Calculated properties

When ZrN [Fm3̄m, No. 225] (stretched along [111] with all other stress components relaxed to a constant 2 GPa hydrostatic tension, stress and strain in excess of their hydrostatic values) is calculated with DFT-r2SCAN (remark: past the first instability in r2SCAN), the shortest Zr–N bond length at peak stress among bonds present in the unstrained crystal is 2.61 Å and the d_max(Zr–N) at peak stress over pairs that are neighbors at zero strain is 2.61 Å.